r2SCAN meta-GGA run on ZnNa4 [#139] (remark: doubtful) finished: density of states within about 0.2 eV of the Fermi level = 0.452 states/eV per atom
PBEsol+SOC run on Ta2BeCo3 [R-3m] finished: density of states within about 0.2 eV of the Fermi level = 0.962 states/eV per atom
LDA (VWN) run on NbGeAs [#129] finished: density of states within about 0.2 eV of the Fermi level = 0.324 states/eV per atom
DFT (PBEsol) run on C15 V2Hf finished: density of states within about 0.2 eV of the Fermi level = 2.118 states/eV per atom
r2SCAN meta-GGA run on CdCuSb2 [Amm2], on the lattice of AuCuSb2 finished: density of states within about 0.2 eV of the Fermi level = 0.300 states/eV per atom, mean Fermi velocity = 11.08 10⁵ m/s, Drude plasma energy (mean over directions) = 6.983 eV, resistivity times mean free path, ρλ (mean over directions) = 12.76 10⁻¹⁶ Ω m²
HSE06 hybrid DFT run on RuLiAs [#189] finished: density of states within about 0.2 eV of the Fermi level = 0.231 states/eV per atom
HSEsol run on In3NPAs [#156], at a pressure of 4 GPa finished: density of states within about 0.2 eV of the Fermi level = 0.077 states/eV per atom
DFT (PBEsol) run on GaCoRuGe [#216] finished: density of states within about 0.2 eV of the Fermi level = 0.454 states/eV per atom, mean Fermi velocity = 3.111 10⁵ m/s, shear modulus (Hill average) = 54.24 GPa, Young's modulus (Hill average) = 149.9 GPa, elastic constant C11 = 306.7 GPa, elastic constant C12 = 164.0 GPa
HSE12 run on WMn2Ga [Fm-3m] finished: density of states within about 0.2 eV of the Fermi level = 0.364 states/eV per atom, spin polarisation near the Fermi level = -41.19 %, largest spin moment on one atom = 3.975 μB
DFT (PBEsol) run on PbV3 [#223], lattice parameters set to V3Pt values finished: density of states within about 0.2 eV of the Fermi level = 1.298 states/eV per atom
revTPSS run on SnAl4Sb [#123] finished: density of states within about 0.2 eV of the Fermi level = 0.460 states/eV per atom
DFT (PBEsol) run on Zr3C2 [#164] finished: density of states within about 0.2 eV of the Fermi level = 0.478 states/eV per atom, shear modulus (Hill average) = 64.20 GPa, Young's modulus (Hill average) = 168.6 GPa, elastic constant C11 = 329.0 GPa, elastic constant C12 = 97.30 GPa, elastic constant C13 = 70.03 GPa